When bis(cyclopentadienyl)cobalt adsorbed on a full inhibitor layer of bis(dimethylamino)dimethylsilane (bound by SiMe2(NMe2)2 + H* → SiC4H12N* + C2H7N; 2.1 per nm²) on a-SiO2 with a surface OH coverage of 4.1 per nm² (cell footprint 1.45 nm²) is calculated with r²SCAN+rVV10 (remark: not checked against measurements; one patch of a glass that a learned potential made; the slab has a lower form), the molecular adsorption energy (negative if bound) is -0.72 eV.
When the Si adatom on Si/Ta-terminated CuAl2-type Ta2Si(110) (ideal cut, lowest-energy termination) is calculated with PBEsol + transition-state theory with r²SCAN vibrations (remark: the same calculation in r2SCAN missed its lab check on pure metals' adatoms; this ideal face wouldn't be stable in equilibrium), the decimal logarithm of the defect diffusivity in cm²/s for surface migration across [001] at 300 °C is -11.7.
When gaseous Cu(nacnac)(NH3) (name: ammine(N,N'-dimethyl-2,4-pentanediiminato)copper) is calculated with ωB97M-V//ωB97X-D3(BJ), the N 2p component of the MO emptied upon vertical ionization is 46 %, the C 2p component of the MO emptied upon vertical ionization is 42 %, the H 1s component of the MO emptied upon vertical ionization is 5 %, the Cu 3d component of the MO emptied upon vertical ionization is 4 % and the root-mean-square (RMS) radius of the orbital from which the electron is removed in vertical ionization is 2.0 Å.
We ran r2SCAN on a Ga atom (bonded to 4 O; 3.05 Å from the defect) at an O vacancy holding one H (charge -1; as H on metal; the missing O was bonded to 1 Ga and 2 Zn; nearest metals Ga at 1.8 Å, Zn at 2.1 Å, Zn at 2.6 Å, In at 2.9 Å and Ga at 3.1 Å) in low-density a-InGaZnO4 model with ρ = 5.53 g·cm⁻³ (remark: such values missed their lab check; a learned potential made the glass; the structure isn't a minimum in HSE06; it may ionize in a larger cell; metals trap two of the electrons, and in HSE06 such forms are almost never as stable as charge +1; includes a lasting rearrangement of the glass) and found that its ⁷¹Ga quadrupolar coupling constant C_Q is -12.6 MHz and its EFG asymmetry parameter η is 0.60.
We ran ωB97M-V//ωB97X-D3(BJ) on SeI2 → SeI + I (gas phase) (remark: not checked against measurements) and found that its bond dissociation energy at 0 K is 1.40 eV.
When gaseous HfCl(NH2)2⁺ (cation of: diamidochlorohafnium) is calculated with ωB97M-V//ωB97X-D3(BJ), the 2S+1 (ground state) is 1.
We ran HSE06 (relaxed in HSE06) on a molecule of H2 occupying an interstice in an amorphous oxide of In and Ga in the atomic ratio 2:1 (averaged over void-adjacent sites) (remark: a learned potential made the glass; not checked against measurements) and found that its lowest single-hop barrier for H2 dissociation into a metal-bound H and a hydroxyl in charge state 0 is 0.72 eV and its barrier height of the easiest single hop of H2 to a new site, charge state 0 is 1.19 eV.
When tetrakis(dimethylamido)hafnium adsorbed on a full inhibitor layer of dichlorodimethylsilane (bound by SiMe2Cl2 + H* → SiC2H6Cl* + HCl; 2.6 per nm²), less one molecule per cell, on amorphous Si3N4 surface with 4.3 NH2 nm⁻² and 4.3 NH nm⁻² (surface cell area 1.16 nm², p = 10 Pa) is calculated with transition-state theory on rev-vdW-DF2//r²SCAN+rVV10 (remark: not checked against measurements; one patch of a glass that a learned potential made; the slab has a lower form; with estimated vibrations), the log10 of the equilibrium site occupancy (fraction of sites) by the intact molecule at 250 °C, neglecting reactions is -8.7.
We ran HSE06-D3(BJ)//r²SCAN+rVV10 on the reaction O-H* + Mo(MeCp)(CO)2(NO) → O-Mo(CO)2(NO)* + MeCpH (Mo(MeCp)(CO)2(NO) = dicarbonyl(methylcyclopentadienyl)(nitrosyl)molybdenum) at a full inhibitor layer of acetylacetone (enol) (bound by Hacac + OH* → C5H7O2* + H2O; 3.6 per nm²) on amorphous Al2O3 with 7.2 OH per nm² (1.11 nm² cell) (remark: not checked against measurements; a surface atom is drawn up, over an unknown barrier; one patch of a glass that a learned potential made; the slab has a lower form) and found that its ΔE_r for forming the adsorbed products from the non-interacting reactants is 2.12 eV and its E(separated products) − E(separated reactants) is 1.74 eV.
When the gas-phase dissociative electron attachment e⁻ + SnMe(NH2) → SnMe + NH2⁻ is calculated with CCSD(T)//ωB97X-D3(BJ) (remark: not checked against measurements), the thermodynamic threshold energy at 0 K is 2.54 eV.
We ran transition-state theory with Eckart tunneling on PBE0-D3(BJ)//ωB97X-D3(BJ) (ωB97X-V for some structures) on the gas-phase reaction WCl5 + SiH3NHSiH3 → W(N(SiH3)2)Cl4 + HCl (second reactant: a molecular model of an imide bridge; surface modeled: silicon nitride) (remark: not checked against measurements; strong spin-orbit coupling is left out) and found that its log10 of the high-pressure-limit rate constant (cm³ molecule⁻¹ s⁻¹) at 100 °C is -18.5, its log10 of the high-pressure-limit rate constant (cm³ molecule⁻¹ s⁻¹) at 200 °C is -17.9, its log10 of the high-pressure-limit rate constant (cm³ molecule⁻¹ s⁻¹) at 300 °C is -17.4 and its log10 of the high-pressure-limit rate constant (cm³ molecule⁻¹ s⁻¹) at 400 °C is -17.0.
We ran RPBE on rescaled r²SCAN geometries on an extra H atom in amorphous Cu50Zr50 (mean over cells, without zero-point energy) (remark: the same calculation in r2SCAN missed its lab check on diffusion barriers; a learned potential made the glass) and found that its lowest site solution energy per atom referenced to gaseous H2 is -0.70 eV.
When an O atom (bonded to 1 Ga and 2 Zn; 1.73 Å from the defect) at interstitial H (charge +1; as a hydroxyl; nearest metals Zn at 2.4 Å, Zn at 2.5 Å, Ga at 2.6 Å, In at 2.7 Å and In at 2.8 Å) in amorphous In-Ga-Zn oxide (In:Ga:Zn = 4:2:3) is calculated with r2SCAN (remark: such values missed their lab check; a learned potential made the glass), the ¹⁷O quadrupole coupling constant (C_Q) is 4.83 MHz and the EFG asymmetry parameter η is 0.19.
We ran HSE06 on r²SCAN geometries on an In atom (bonded to 5 O at 2.07 to 2.32 Å) in amorphous indium gallium zinc oxide with an atomic ratio of In:Ga:Zn = 2:1:2 (quenched, defect-free, sample ID 1) (remark: such values missed their lab check, which had only other elements; a learned potential made the glass) and found that its C_Q(¹¹⁵In) is 266 MHz.
We ran ωB97M-V/SMD//B3LYP-D4 with 12 explicit outer waters on the loss of H⁺ from [CrCl(H2O)5]²⁺ to form [CrCl(OH)(H2O)4]⁺ in aqueous solution (remark: this method missed its lab check; the method's mean absolute error on like measurements is 1.6 log units) and found that its pKa value at 25 °C is 4.2 and its standard reaction Gibbs energy at 25 °C is 23.9 kJ mol⁻¹.
When Co on Si's site in 4H-SiC (space group P63mc) (on the hexagonal site of Si, net spin 1 μB at charge 0 and 2 μB at charge -1, in a metastable form at charge -1) is calculated with DD-r²SCAN (remark: such values missed their lab check), the vertical transition energy for radiative electron capture, initial charge state 0 is 1.73 eV, the vertical excitation energy from the defect level to the CBM, initial charge state -1 is 2.41 eV, the vertical luminescence energy for valence-band hole capture, initial defect charge -1 is 1.09 eV and the E_opt (vertical), hole photoionization to the valence band from charge 0 is 1.77 eV.
When bis(2,4-dimethylpentadienyl)ruthenium adsorbed on OH-covered Cu2O(100) (5.6 bridging OH per nm²), a model for native Cu oxide (cell footprint 1.43 nm²) is calculated with optB88-vdW//r²SCAN+rVV10 (remark: not checked against measurements), the molecular adsorption energy (negative if bound) is -1.02 eV.
When an N atom (in C8H24N4Ta; bonded to 2 C and Ta; N-C 1.44 Å, N-Ta 2.06 Å) of reacted Ta(NMe2)5 (split into C8H24N4Ta (on Rh) and C2H6N (on Rh)) on adsorbate-free Rh (111) facet (1.01 nm⁻² coverage) is calculated with RPBE ΔSCF on r²SCAN+rVV10 geometries (remark: not checked against measurements; other products may be lower; the hole is probably overscreened in this small cell; a charge-transfer final state, so the main line may lie higher), the N 1s binding energy shift relative to the average over inequivalent N atoms bonded to 2 C and Ta in gas-phase Ta(NMe2)5, with the work function of the adsorbate-free surface added is 0.10 eV.
We ran harmonic transition-state theory on optB88-vdW//rev-vdW-DF2 on the formation of Mo(CO)4* and CO* from Mo(CO)5* on (10-11)-oriented hexagonal MoSi2 with a terminating Si layer (remark: the same calculation in rev-vdW-DF2 missed its lab check on barriers; the surface itself rearranges) and found that its log10 k_fwd (s⁻¹) at 200 °C is 9.8, its log10 k_fwd (s⁻¹) at 300 °C is 10.4 and its log10 k_fwd (s⁻¹) at 400 °C is 10.9.
We ran r²SCAN-D4//ωB97X-D3(BJ) on the gas-phase dissociative electron attachment e⁻ + SiMe2(NCO) → SiMe2⁻ + NCO (remark: not checked against measurements) and found that its thermodynamic threshold energy at 0 K is 3.64 eV.
When h-BN-like AlN with 16.7% La substitution on the cation sublattice, layers constrained to be planar (on a wurtzite-phase (0001) template at +1% epitaxial strain, single quasirandom Al40La8N48 supercell) is calculated with r2SCAN (remark: not checked against measurements), the energy difference from the wurtzite film, E − E_film(wurtzite) is 399.6 meV per formula unit.
When the aqueous cleavage of the Si-Sb bond of SiH2(OH)-SbH2 (a cluster model of antimony-doped silicon) by HF2⁻ (3 further explicit waters, etchant at 1 mol/L, associative path) is calculated with ωB97M-V/SMD//B3LYP-D4 (remark: this method missed its lab check; the vibrations don't confirm a saddle), the ΔG of TS1 for Si-F bond formation at 25 °C with respect to the separate reactants is 47.9 kJ mol⁻¹.
When CH3NCH2_ads → CH3NCH_ads + H_ads on silicon-terminated NbSi2(10-12) is calculated with rev-vdW-DF2 (remark: this method missed its lab check), the forward activation barrier from the adsorbed reactant is 0.61 eV and the saddle-point energy with respect to the gaseous reactant is -1.23 eV.
When the gas-phase ion-pair formation e⁻ + SiH2(nBu) → SiH2⁻ + nBu⁺ (rearranged) + e⁻ is calculated with r²SCAN-D4//ωB97X-D3(BJ) (remark: not checked against measurements), the thermodynamic threshold energy at 0 K is 8.47 eV.
We ran CCSD(T)//ωB97X-D3(BJ) on the gas-phase dissociative electron attachment e⁻ + SiCl3(OH) → SiCl3 + OH⁻ (remark: not checked against measurements) and found that its thermodynamic threshold energy at 0 K is 3.80 eV.
When the point defect Cl_Si in silicon (lowest-energy structure taken separately for each charge) is calculated with HSE06, the Ω_rel at q = 0 is 12.2 Å^3, the lowest (most negative or least positive) strain derivative of the formation energy among defect orientations, (001) biaxial tension, q = 0 is -96 meV/%, the max. slope of formation energy vs. (001) biaxial tensile strain across orientational variants of the defect, charge 0 is -91 meV/%, the dE_f/dε for uniaxial stress ∥ [110] (ε > 0 in tension, q = 0, min. over orientations) is -62 meV/% and the strain sensitivity of the defect formation energy under [110] uniaxial tensile stress, signed maximum over orientations (q = 0) is -28 meV/%.
We ran r²SCAN-D4//PBE0-D3(BJ) on the gas-phase reaction Hf(N(CH3)2)3Cp → HfH(N(CH3)2)2Cp + CH3NCH2 (remark: the same calculation in ωB97M-V missed its lab check on main-group barriers) and found that its enthalpy of activation at 298 K for a single step is 189.6 kJ mol⁻¹.
When the reactant complex of the gas-phase oxidative addition Rh(MeCp) + H2O → RhH(MeCp)(OH) (triplet state) is calculated with r²SCAN-D4//ωB97X-D3(BJ) (remark: not checked against measurements), the enthalpy change from the free reactants at 298 K is -69.5 kJ mol⁻¹.
We ran ωB97X-D3(BJ) on gaseous Si(nBu)F2⁻ (singlet, anion of: butyldifluorosilicon) and found that its centre-to-ligand Si–C distance is 1.945 Å, its centre-to-ligand Si–F distance is 1.694 Å, its C-Si-F bond angle (min.) is 96 °, its widest C–Si–F angle is 97 ° and its θ_F-Si-F is 97 °.
When one Ne atom in Si32P4O74 supercell representing PSG with Si/P = 8 (site of lowest insertion energy in one supercell, nearest atom of the unperturbed glass 2.96 Å from its center, tightest contact Ne–O 2.96 Å) is calculated with r²SCAN+rVV10 (remark: not checked against measurements; the glass is a bond-switching model), the incorporation energy relative to the isolated gas species (negative if bound) is -0.15 eV and the zero-point energy correction to the solution energy is 0.01 eV.
We ran rev-vdW-DF2 on the dissociation of adsorbed CFO into adsorbed CO and F on Ir(111) and found that its TS C···F distance (bond cleavage) is 1.49 Å, its TS imaginary mode frequency with a frozen slab (absolute value) is 69 cm^-1, its net Bader charge of the adsorbate at the transition state is -0.39 e and its zero-point vibrational energy correction to the forward reaction barrier is -0.04 eV.
We ran scalar-relativistic ωB97M-V on the Ru–Bi pair (neutral atoms, isolated) (lowest-energy electronic solution found, vs. two non-interacting atoms) (remark: not checked against measurements; lacks spin-orbit coupling, which matters here) and found that its interatomic potential energy U(r) at r = 1.2 Å is 133.6 eV, its interatomic potential energy U(r) at r = 1.3 Å is 88.23 eV, its interatomic potential energy U(r) at r = 1.4 Å is 57.78 eV, its interatomic potential energy U(r) at r = 1.5 Å is 37.11 eV, its interatomic potential energy U(r) at r = 1.6 Å is 23.38 eV and its interatomic potential energy U(r) at r = 1.8 Å is 8.258 eV.